Q: What does ωB97X-D3(BJ) give for gaseous Mo(CO)3⁺ (doublet, cation of: tricarbonylmolybdenum)?
A: The vibrational zero-point energy is 0.673 eV, the lowest normal-mode frequency (harmonic) is 82 cm^-1 and the highest harmonic frequency is 2232 cm^-1.

Q: What does ωB97X-D3(BJ) give for gaseous GeClI2⁻ (singlet, anion of: chlorodiiodogermyl radical)?
A: The vibrational zero-point energy is 0.063 eV.

Task: estimate the ωB97X-D3(BJ) result for gaseous SnHEt2⁺ (singlet, cation of: diethylhydridotin).
Answer: vibrational zero-point energy 3.731 eV

Q: What does ωB97X-D3(BJ) give for gaseous FeCpH(CO)⁻ (doublet, anion of: carbonyl(cyclopentadienyl)hydridoiron)?
A: The vibrational zero-point energy is 2.660 eV.

Task: estimate the ωB97X-D3(BJ) result for gaseous SrI⁺ (singlet, cation of: strontium monoiodide).
Answer: vibrational zero-point energy 0.016 eV and harmonic wavenumber (ω_e) 253 cm^-1

Q: What does ωB97X-D3(BJ) give for gaseous AlF3(CO)⁻ (doublet, anion of: carbonyltrifluoroaluminium)?
A: The vibrational zero-point energy is 0.377 eV, the lowest normal-mode frequency (harmonic) is 74 cm^-1 and the highest harmonic frequency is 1900 cm^-1.

Task: estimate the ωB97X-D3(BJ) result for gaseous Zn(NHtBu)⁺ (singlet, cation of: (tert-butylamido)zinc) (remark: the ion is at best metastable).
Answer: vibrational zero-point energy 3.746 eV

Q: What does ωB97X-D3(BJ) give for gaseous AsH2(CF3)⁺ (doublet, cation of: (trifluoromethyl)arsine)?
A: The vibrational zero-point energy is 0.808 eV, the lowest normal-mode frequency (harmonic) is 68 cm^-1 and the highest harmonic frequency is 2370 cm^-1.

Task: estimate the ωB97X-D3(BJ) result for gaseous Au(OH)⁺ (doublet, cation of: hydroxogold).
Answer: vibrational zero-point energy 0.292 eV

Q: What does ωB97X-D3(BJ) give for gaseous LaBr⁺ (doublet, cation of: lanthanum monobromide)?
A: The vibrational zero-point energy is 0.018 eV and the harmonic wavenumber (ω_e) is 286 cm^-1.

Q: What does ωB97X-D3(BJ) give for gaseous HfHF2 (name: difluorohydridohafnium)?
A: The vibrational zero-point energy is 0.225 eV.

Q: What does ωB97X-D3(BJ) give for gaseous B(SiH3)2⁺ (singlet, cation of: bis(silyl)boron)?
A: The vibrational zero-point energy is 1.401 eV.